Calculated properties

Formula, Symmetry, System, Theory, Remark, Result
β-Si3N4, P63/m, "Se on N's site, 2c (on the threefold axis) N site, charge +1, no free-carrier scattering, 1e20 defects/cm³", PBEsol (partly with r2SCAN force constants) + T-matrix and Boltzmann transport, the same calculation in r2SCAN missed its lab check on dopants that give free carriers; the defect's scattering is probably a little low; this method makes the pure crystal's conductivity far too high, lattice thermal conductivity perpendicular to the c axis at room temperature 52.5 W m-1 K-1; lattice thermal conductivity along the c axis at room temperature 110 W m-1 K-1
zincblende silicon carbide, -, "C-site K (K_C), charge state +3, free-carrier scattering neglected, defect concentration 1 × 10²⁰ cm⁻³", PBEsol (partly with r2SCAN force constants) + T-matrix and Boltzmann transport, "the same calculation in r2SCAN missed its lab check on dopants that give free carriers; the defect's scattering is probably a little low; may not be converged in the phonon mesh; from a small supercell, whose images affect the defect strongly", lattice contribution to thermal conductivity at room temperature including boundary scattering with Lb = 20 nm 27.4 W m-1 K-1; lattice contribution to thermal conductivity at room temperature including boundary scattering with Lb = 100 nm 58.3 W m-1 K-1; lattice contribution to thermal conductivity at room temperature including boundary scattering with Lb = 1000 nm 96.8 W m-1 K-1